{"formula": "Ca₆Ga₅", "sg": "Immm, no. 71", "xc": "r2SCAN", "interband ε2 (0.5 eV)": 74, "interband ε2 (0.75 eV)": 58, "interband ε2 (1 eV)": 38, "interband ε2 (1.25 eV)": 28, "interband ε2 (1.5 eV)": 15, "interband ε2 (2 eV)": 8.0}
{"formula": "KY2OsO6", "sg": "P21/c", "xc": "r2SCAN", "field gradient Vzz (K) [×10²¹ V/m²]": 6.01, "field gradient's asymmetry (K)": 0.91, "quadrupole coupling size (K) [MHz]": 8.76, "highest NQR line (K) [MHz]": 4.94, "field gradient Vzz (Y) [×10²¹ V/m²]": 11.9, "field gradient's asymmetry (Y)": 0.71}
{"formula": "Ba₂FeSbO₆", "sg": "Fm-3m, no. 225", "xc": "r2SCAN+U shifted to the HSE06 gap", "refractive index at long wavelengths": 2.11, "electronic permittivity": 4.46, "refractive index at 589 nm": 2.19, "Abbe number": 18, "onset of direct absorption at 1 per μm [eV]": 3.59, "calculated onset above band gap [eV]": 0.24}
{"formula": "Sc₂NiPdSb₂", "sg": "Pm, no. 6", "xc": "r2SCAN", "distance to the next valence band [eV]": 0.00}
{"formula": "La2Cu2O5", "sg": "Pbam", "xc": "r2SCAN shifted to the HSE06 gap", "refractive index at 589 nm (along a)": 2.47, "refractive index at 589 nm (along b)": 2.42, "refractive index at 589 nm (along c)": 2.94}
{"formula": "Pt₅Sb₂", "sg": "Cmcm, no. 63", "xc": "r2SCAN", "field gradient Vzz (Sb) [×10²¹ V/m²]": 7.96, "field gradient's asymmetry (Sb)": 0.41, "quadrupole coupling size (Sb) [MHz]": 105, "highest NQR line (Sb) [MHz]": 30.4}
{"formula": "AgMn₄Se₈", "sg": "F-43m, no. 216", "xc": "r2SCAN", "volume [Å³/atom]": 22.4}
{"formula": "ordered AgAlSe₀.₅S₁.₅", "sg": "C2, no. 5", "xc": "r2SCAN", "bulk over shear modulus": 3.43, "longitudinal sound speed [km/s]": 4.69, "transverse sound speed [km/s]": 2.15, "mean sound speed [km/s]": 2.42, "Debye temperature [K]": 258, "minimum lattice thermal conductivity [W/(m K)]": 0.64}
{"formula": "Ni₅RhPt₆", "sg": "Immm, no. 71", "xc": "r2SCAN", "states at the Fermi level per eV per atom of its element (Ni 3d)": 1.04, "states at the Fermi level per eV per atom of its element (Rh 4d)": 1.05, "states at the Fermi level per eV per atom of its element (Pt 5d)": 0.54}
{"formula": "BaIn(BF₄)F₂", "sg": "P1, no. 1", "xc": "r2SCAN+SOC", "r2SCAN gap with the coupling [eV]": 3.93}
{"formula": "Ac₆MnGe₂S₁₄", "sg": "P3, no. 143", "xc": "r2SCAN+rVV10", "electrons per atom (filled shells, Mn 3d)": 5.3, "band centre from the valence band top (filled shells, Mn 3d) [eV]": -2.57, "electrons per atom (filled shells, Ac 6d)": 1.8, "electrons per atom (filled shells, Ac 5f)": 0.5, "band centre from the valence band top (filled shells, Ac 5f) [eV]": -2.57, "electrons per atom (filled shells, Ge 4s)": 1.2}
{"formula": "Sr2CuNpS5", "sg": "Cmc21", "xc": "r2SCAN", "formation energy [eV/atom]": -1.76}
{"formula": "CaNiZn", "sg": "Imma", "xc": "r2SCAN", "field gradient Vzz (Ca) [×10²¹ V/m²]": -0.43, "field gradient's asymmetry (Ca)": 0.17, "quadrupole coupling size (Ca) [MHz]": 0.428, "highest NQR line (Ca) [MHz]": 0.092, "field gradient Vzz (Ni) [×10²¹ V/m²]": 2.82, "field gradient's asymmetry (Ni)": 0.76}
{"formula": "YPdAl₃", "sg": "Pnma, no. 62", "xc": "r2SCAN", "states at the Fermi level per eV per atom of its element (Y 4d)": 0.71, "states at the Fermi level per eV per atom of its element (Pd 4d)": 0.14, "states at the Fermi level per eV per atom of its element (Al 3p)": 0.25}
{"formula": "Rb₃Tl₂I₅", "sg": "C2/m, no. 12", "xc": "r2SCAN+rVV10", "energy above hull [meV/atom]": 13, "cohesive energy [eV/atom]": 2.75, "density [g/cm³]": 4.70, "formation energy with spin-orbit coupling [eV/atom]": -1.260}
{"formula": "Tb₂Ni₂Sn", "sg": "Immm, no. 71", "xc": "r2SCAN", "width of hyperbolic range [eV]": 0.00, "mean interband ε2 from 800 to 2500 nm": 32}
{"formula": "Sm₂Te₄O₁₁", "sg": "C2/c, no. 15", "xc": "r2SCAN", "mean Bader basin volume (Sm) [Å³]": 14.7, "mean Bader basin volume (Te) [Å³]": 17.9, "mean Bader basin volume (O) [Å³]": 14.2}
{"formula": "TbRhIn₅", "sg": "P4/mmm, no. 123", "xc": "r2SCAN", "formation energy [eV/atom]": -0.56}
{"formula": "CaRu₂B₂", "sg": "I4/mmm, no. 139", "xc": "r2SCAN", "bulk modulus [GPa]": 106}
{"formula": "ThTeO5", "sg": "C2/c", "xc": "r2SCAN", "field gradient Vzz (Th) [×10²¹ V/m²]": -11.9, "field gradient's asymmetry (Th)": 0.79, "quadrupole coupling size (Th) [MHz]": 895, "highest NQR line (Th) [MHz]": 245, "field gradient Vzz (Te) [×10²¹ V/m²]": 22.4, "field gradient's asymmetry (Te)": 0.75}
{"formula": "Ca2Mg2NiAs3", "sg": "P63/mmc", "xc": "r2SCAN", "formation energy [eV/atom]": -1.01}
{"formula": "Sr₃Cu₃(PO₄)₄", "sg": "C2/c, no. 15", "xc": "r2SCAN+U", "nearest neighbours (P–O) [Å]": 1.51, "nearest neighbours (Cu–O) [Å]": 1.91, "nearest neighbours (Sr–O) [Å]": 2.47}
{"formula": "HfFe₄B₄", "sg": "P4₂/nmc, no. 137", "xc": "r2SCAN", "resistivity times mean free path along worst axis [×10⁻¹⁶ Ω m²]": 55.7}
{"formula": "V3Cr3Sn2", "sg": "R32", "xc": "r2SCAN", "resistivity times mean free path along worst axis [×10⁻¹⁶ Ω m²]": 35.6, "spin polarisation of current [%]": -13}
{"formula": "rambergite (MnS)", "xc": "r2SCAN", "electron mass (in the ab plane) [m_e]": 1.5, "electron mass (along c) [m_e]": 5.4}
{"formula": "Ni₅Pd", "sg": "Pmmn, no. 59", "xc": "r2SCAN", "formation energy [eV/atom]": 0.03}
{"formula": "YPtAl₅", "sg": "P4/mmm, no. 123", "xc": "r2SCAN", "reflectance (450 nm) [%]": 51, "reflectance (550 nm) [%]": 55, "reflectance (633 nm) [%]": 51, "reflectance (650 nm) [%]": 51}
{"formula": "LiTcO₄·3H₂O", "sg": "P6₃mc, no. 186", "xc": "r2SCAN+rVV10", "shear modulus [GPa]": 17.5, "Young's modulus [GPa]": 43.6, "Poisson ratio": 0.25, "density [g/cm³]": 2.66, "hydrostatic bulk modulus [GPa]": 25.9, "universal anisotropy index": 0.67}
{"formula": "Ti₆AuGa₅", "sg": "Immm, no. 71", "xc": "r2SCAN", "electrons per atom (filled shells, Ti 3d)": 2.9, "band centre from the Fermi level (filled shells, Ti 3d) [eV]": -1.56, "electrons per atom (filled shells, Au 5d)": 9.5, "band centre from the Fermi level (filled shells, Au 5d) [eV]": -5.46, "electrons per atom (filled shells, Ga 4s)": 1.1, "band centre from the Fermi level (filled shells, Ga 4s) [eV]": -6.95}
{"formula": "Mg3RhAg", "sg": "Cmcm", "xc": "r2SCAN", "states at the Fermi level [per eV per atom]": 0.37}
{"formula": "GeAsTe₂", "sg": "Pmmm, no. 47", "xc": "r2SCAN+rVV10", "colour CIELAB (L*)": 94, "colour CIELAB (a*)": 1, "colour CIELAB (b*)": 0.00, "colour CIELAB (C*)": 1}
{"formula": "Ta₇Mo", "sg": "C2/m, no. 12", "xc": "r2SCAN", "elastic constant (C44) [GPa]": 64.5, "elastic constant (C55) [GPa]": 73.2, "elastic constant (C66) [GPa]": 67.7, "elastic constant (C15) [GPa]": 3.0, "elastic constant (C25) [GPa]": 0.4, "elastic constant (C35) [GPa]": -0.2}